Simulation summary

[r²SCAN+rVV10] F-43m BeSe(110) on Fd-3m Ge(111): ideal work of separation = 0.720 J/m^2, shortest interfacial contact distance = 2.27 Å, dipole potential step across the interface = -0.142 eV